DFT results

At the r2SCAN+U level, LiV(HPO4)2 [P21212] shows a DOS effective mass m$_d$* of the conduction band of 7.9 m₀, a CB effective density of states at 300 K of 5.6e+20 cm⁻³, an energy offset of the next same-spin conduction band of 0.00 eV, an energy separation to the opposite-spin conduction band minimum of 1.30 eV, a valence-band hole effective mass of 3.3 m₀ and a m$_h$* (DOS) of 2.0 m₀.
At the r2SCAN+rVV10 level, CuAu-ordered copper aluminum diselenide shows a DOS effective mass m$_d$* of the conduction band of 0.23 m₀, a CB effective density of states at 300 K of 2.7e+18 cm⁻³, an energy of the next conduction band above the lowest one of 0.70 eV, a valence-band hole effective mass of 0.64 m₀, a m$_h$* (DOS) of 1.7 m₀ and a hole effective density of states (Nv) at 300 K of 5.7e+19 cm⁻³.
At the r2SCAN+U level, Zn$_2$V$_3$O$_8$ [P6$_3$mc, no. 186] shows a DOS effective mass m$_d$* of the conduction band of 7.8 m₀, a CB effective density of states at 300 K of 5.5e+20 cm⁻³, an energy offset of the next same-spin conduction band of 0.00 eV, an energy separation to the opposite-spin conduction band minimum of 0.60 eV, a valence-band hole effective mass of 6.7 m₀ and a m$_h$* (DOS) of 7.9 m₀.
At the r2SCAN+rVV10 level, C13H21Cl2Ir [P-1] shows a DOS effective mass m$_d$* of the conduction band of 3.3 m₀, a CB effective density of states at 300 K of 1.5e+20 cm⁻³, an energy of the next conduction band above the lowest one of 0.27 eV, a valence-band hole effective mass of 31 m₀, a m$_h$* (DOS) of 16 m₀ and a hole effective density of states (Nv) at 300 K of 1.7e+21 cm⁻³.
At the r2SCAN level, CsLi7(P2O7)2 [P-1] shows a DOS effective mass m$_d$* of the conduction band of 0.61 m₀, a CB effective density of states at 300 K of 1.2e+19 cm⁻³, an energy of the next conduction band above the lowest one of 0.81 eV, a valence-band hole effective mass of 18 m₀, a m$_h$* (DOS) of 15 m₀ and a hole effective density of states (Nv) at 300 K of 1.4e+21 cm⁻³.
At the r2SCAN level, SrBiF$_7$ [P2$_1$/m, no. 11] shows a DOS effective mass m$_d$* of the conduction band of 0.94 m₀, a CB effective density of states at 300 K of 2.3e+19 cm⁻³, an energy of the next conduction band above the lowest one of 0.54 eV, a valence-band hole effective mass of 5.5 m₀, a m$_h$* (DOS) of 5.5 m₀ and a hole effective density of states (Nv) at 300 K of 3.3e+20 cm⁻³.
At the r2SCAN+rVV10 level, BaAg$_2$SiTe$_2$S$_2$ [C2, no. 5] shows a DOS effective mass m$_d$* of the conduction band of 0.59 m₀, a CB effective density of states at 300 K of 1.1e+19 cm⁻³, an energy of the next conduction band above the lowest one of 1.31 eV, a valence-band hole effective mass of 0.36 m₀, a m$_h$* (DOS) of 0.39 m₀ and a hole effective density of states (Nv) at 300 K of 6.1e+18 cm⁻³.
According to r2SCAN+rVV10, Cs$_3$LaAc$_2$S$_6$ [C2/m, no. 12] has a DOS effective mass m$_d$* of the conduction band of 1.3 m₀, a CB effective density of states at 300 K of 3.7e+19 cm⁻³, an energy of the next conduction band above the lowest one of 0.35 eV, a valence-band hole effective mass of 1.9 m₀, a m$_h$* (DOS) of 6.5 m₀ and a hole effective density of states (Nv) at 300 K of 4.2e+20 cm⁻³.
At the r2SCAN level, KAl(BH$_4$)$_4$ [Fddd, no. 70] shows a DOS effective mass m$_d$* of the conduction band of 2.6 m₀, a CB effective density of states at 300 K of 1.1e+20 cm⁻³, an energy of the next conduction band above the lowest one of 0.00 eV, a valence-band hole effective mass of 3.8 m₀, a m$_h$* (DOS) of 6.8 m₀ and a hole effective density of states (Nv) at 300 K of 4.4e+20 cm⁻³.
According to r2SCAN, K4BaH6 [Cmcm] has a DOS effective mass m$_d$* of the conduction band of 0.75 m₀, a CB effective density of states at 300 K of 1.6e+19 cm⁻³, an energy of the next conduction band above the lowest one of 0.00 eV, a valence-band hole effective mass of 4.7 m₀, a m$_h$* (DOS) of 10 m₀ and a hole effective density of states (Nv) at 300 K of 8.4e+20 cm⁻³.
According to r2SCAN, KNaPbF$_6$ [P$\bar{3}$1c, no. 163] has a DOS effective mass m$_d$* of the conduction band of 1.2 m₀, a CB effective density of states at 300 K of 3.5e+19 cm⁻³, an energy of the next conduction band above the lowest one of 0.20 eV, a valence-band hole effective mass of 48 m₀, a m$_h$* (DOS) of 38 m₀ and a hole effective density of states (Nv) at 300 K of 5.9e+21 cm⁻³.
According to r2SCAN, zinc metagermanate (ZnGeO$_3$) [C2/c, no. 15] has a DOS effective mass m$_d$* of the conduction band of 0.30 m₀, a CB effective density of states at 300 K of 4.1e+18 cm⁻³, an energy of the next conduction band above the lowest one of 2.88 eV, a valence-band hole effective mass of 2.6 m₀, a m$_h$* (DOS) of 3.9 m₀ and a hole effective density of states (Nv) at 300 K of 1.9e+20 cm⁻³.
According to r2SCAN+rVV10, Cs4Dy3HoSe8 [R-3m] has a DOS effective mass m$_d$* of the conduction band of 1.1 m₀, a CB effective density of states at 300 K of 3e+19 cm⁻³, an energy of the next conduction band above the lowest one of 0.00 eV, a valence-band hole effective mass of 0.72 m₀, a m$_h$* (DOS) of 1.5 m₀ and a hole effective density of states (Nv) at 300 K of 4.6e+19 cm⁻³.
According to r2SCAN+rVV10, Sr3TeSe2 [Immm] has a DOS effective mass m$_d$* of the conduction band of 0.86 m₀, a CB effective density of states at 300 K of 2e+19 cm⁻³, an energy of the next conduction band above the lowest one of 0.50 eV, a valence-band hole effective mass of 0.59 m₀, a m$_h$* (DOS) of 0.66 m₀ and a hole effective density of states (Nv) at 300 K of 1.3e+19 cm⁻³.
According to r2SCAN+rVV10, C$_{10}$H$_8$MnO$_6$ [C2/c, no. 15] has a DOS effective mass m$_d$* of the conduction band of 8.3 m₀, a CB effective density of states at 300 K of 6e+20 cm⁻³, an energy offset of the next same-spin conduction band of 0.02 eV, a m$_h$* (DOS) of 16 m₀, a hole effective density of states (Nv) at 300 K of 1.6e+21 cm⁻³ and a splitting between the top valence band and the next same-spin band of 0.20 eV.
According to r2SCAN+rVV10, Ba$_2$Sr$_2$Sb$_2$S [I4/mmm, no. 139] has a DOS effective mass m$_d$* of the conduction band of 0.36 m₀, a CB effective density of states at 300 K of 5.4e+18 cm⁻³, an energy of the next conduction band above the lowest one of 0.58 eV, a valence-band hole effective mass of 0.69 m₀, a m$_h$* (DOS) of 1.6 m₀ and a hole effective density of states (Nv) at 300 K of 5.2e+19 cm⁻³.
At the r2SCAN level, Li$_{10}$B$_{14}$O$_{25}$Cl$_2$ [F23, no. 196] shows a DOS effective mass m$_d$* of the conduction band of 1.7 m₀, a CB effective density of states at 300 K of 5.5e+19 cm⁻³, an energy of the next conduction band above the lowest one of 0.83 eV, a valence-band hole effective mass of 8.5 m₀, a m$_h$* (DOS) of 18 m₀ and a hole effective density of states (Nv) at 300 K of 1.9e+21 cm⁻³.
At the r2SCAN level, potassium hexafluororhenate(IV) (K$_2$ReF$_6$) [P4$_2$/mnm, no. 136] shows a DOS effective mass m$_d$* of the conduction band of 30 m₀, a CB effective density of states at 300 K of 4e+21 cm⁻³, an energy offset of the next same-spin conduction band of 0.00 eV, an energy separation to the opposite-spin conduction band minimum of 1.04 eV, a m$_h$* (DOS) of 17 m₀ and a hole effective density of states (Nv) at 300 K of 1.8e+21 cm⁻³.
According to r2SCAN, Na$_6$Po$_2$O [P$\bar{3}$m1, no. 164] has a DOS effective mass m$_d$* of the conduction band of 0.17 m₀, a CB effective density of states at 300 K of 1.7e+18 cm⁻³, an energy of the next conduction band above the lowest one of 1.92 eV, a valence-band hole effective mass of 1.2 m₀, a m$_h$* (DOS) of 1.7 m₀ and a hole effective density of states (Nv) at 300 K of 5.5e+19 cm⁻³.
According to r2SCAN, MgNbRuIn [F$\bar{4}$3m, no. 216] has a DOS effective mass m$_d$* of the conduction band of 1.2 m₀, a CB effective density of states at 300 K of 3.2e+19 cm⁻³, an energy of the next conduction band above the lowest one of 0.25 eV, a valence-band hole effective mass of 0.62 m₀, a m$_h$* (DOS) of 2.6 m₀ and a hole effective density of states (Nv) at 300 K of 1e+20 cm⁻³.
According to r2SCAN, PZO (PbZrO$_3$) [Amm2, no. 38] has a DOS effective mass m$_d$* of the conduction band of 0.59 m₀, a CB effective density of states at 300 K of 1.1e+19 cm⁻³, an energy of the next conduction band above the lowest one of 1.06 eV, a valence-band hole effective mass of 0.66 m₀, a m$_h$* (DOS) of 0.70 m₀ and a hole effective density of states (Nv) at 300 K of 1.5e+19 cm⁻³.
According to r2SCAN, Dy$_6$IrO$_{12}$ [R$\bar{3}$, no. 148] has a DOS effective mass m$_d$* of the conduction band of 13 m₀, a CB effective density of states at 300 K of 1.1e+21 cm⁻³, an energy offset of the next same-spin conduction band of 0.01 eV, a valence-band hole effective mass of 4.6 m₀, a m$_h$* (DOS) of 4.8 m₀ and a hole effective density of states (Nv) at 300 K of 2.6e+20 cm⁻³.
According to r2SCAN, elpasolite Cs$_2$KGaF$_6$ has a DOS effective mass m$_d$* of the conduction band of 0.48 m₀, a CB effective density of states at 300 K of 8.4e+18 cm⁻³, an energy of the next conduction band above the lowest one of 1.53 eV, a valence-band hole effective mass of 23 m₀, a m$_h$* (DOS) of 41 m₀ and a hole effective density of states (Nv) at 300 K of 6.7e+21 cm⁻³.
According to r2SCAN+rVV10, zinc-blende aluminum antimonide has a DOS effective mass m$_d$* of the conduction band of 1.4 m₀, a CB effective density of states at 300 K of 4.1e+19 cm⁻³, an energy of the next conduction band above the lowest one of 0.24 eV, a valence-band hole effective mass of 0.38 m₀, a m$_h$* (DOS) of 1.4 m₀ and a hole effective density of states (Nv) at 300 K of 4.1e+19 cm⁻³. When AlSb (F-43m) is measured, the hole mass is 0.4 m_e.
According to r2SCAN+U, Bi$_2$FeTiO$_6$ [C2/c, no. 15] has a DOS effective mass m$_d$* of the conduction band of 1.4 m₀, a CB effective density of states at 300 K of 4.2e+19 cm⁻³, an energy offset of the next same-spin conduction band of 0.21 eV, a valence-band hole effective mass of 21 m₀, a m$_h$* (DOS) of 16 m₀ and a hole effective density of states (Nv) at 300 K of 1.6e+21 cm⁻³.
At the r2SCAN level, K$_3$GdNb$_2$O$_8$ [P$\bar{3}$m1, no. 164] shows a DOS effective mass m$_d$* of the conduction band of 1.1 m₀, a CB effective density of states at 300 K of 3e+19 cm⁻³, an energy offset of the next same-spin conduction band of 0.00 eV, an energy separation to the opposite-spin conduction band minimum of 0.22 eV, a valence-band hole effective mass of 5.2 m₀ and a m$_h$* (DOS) of 13 m₀.
At the r2SCAN level, Na$_2$CdZrS$_4$ [P2/m, no. 10] shows a DOS effective mass m$_d$* of the conduction band of 1.3 m₀, a CB effective density of states at 300 K of 3.8e+19 cm⁻³, an energy of the next conduction band above the lowest one of 1.07 eV, a valence-band hole effective mass of 0.75 m₀, a m$_h$* (DOS) of 1.7 m₀ and a hole effective density of states (Nv) at 300 K of 5.4e+19 cm⁻³.
At the r2SCAN+U level, BiMnGeO5 [C2/c] shows a DOS effective mass m$_d$* of the conduction band of 3.7 m₀, a CB effective density of states at 300 K of 1.8e+20 cm⁻³, an energy offset of the next same-spin conduction band of 1.11 eV, a valence-band hole effective mass of 7.3 m₀, a m$_h$* (DOS) of 5.9 m₀ and a hole effective density of states (Nv) at 300 K of 3.6e+20 cm⁻³.
According to r2SCAN, Li$_4$Zn(NH$_2$)$_6$ [C222$_1$, no. 20] has a DOS effective mass m$_d$* of the conduction band of 0.51 m₀, a CB effective density of states at 300 K of 9.2e+18 cm⁻³, an energy of the next conduction band above the lowest one of 1.18 eV, a valence-band hole effective mass of 2.8 m₀, a m$_h$* (DOS) of 3.2 m₀ and a hole effective density of states (Nv) at 300 K of 1.5e+20 cm⁻³.
According to r2SCAN, Tb$_2$GeB$_2$O$_8$ [Pbcn, no. 60] has a DOS effective mass m$_d$* of the conduction band of 0.69 m₀, a CB effective density of states at 300 K of 1.4e+19 cm⁻³, an energy of the next conduction band above the lowest one of 0.18 eV, a valence-band hole effective mass of 4.7 m₀, a m$_h$* (DOS) of 7.6 m₀ and a hole effective density of states (Nv) at 300 K of 5.3e+20 cm⁻³.
At the r2SCAN+U level, Fe$_{10}$O$_9$F$_{11}$ [Pm, no. 6] shows a DOS effective mass m$_d$* of the conduction band of 18 m₀, a CB effective density of states at 300 K of 1.9e+21 cm⁻³, an energy offset of the next same-spin conduction band of 0.00 eV, an energy separation to the opposite-spin conduction band minimum of 0.03 eV, a m$_h$* (DOS) of 15 m₀ and a hole effective density of states (Nv) at 300 K of 1.5e+21 cm⁻³.
At the r2SCAN level, bismuth octaborate (Bi$_2$B$_8$O$_{15}$) [P$\bar{1}$, no. 2] shows a DOS effective mass m$_d$* of the conduction band of 3.0 m₀, a CB effective density of states at 300 K of 1.3e+20 cm⁻³, an energy of the next conduction band above the lowest one of 0.03 eV, a valence-band hole effective mass of 2.2 m₀, a m$_h$* (DOS) of 2.3 m₀ and a hole effective density of states (Nv) at 300 K of 9e+19 cm⁻³.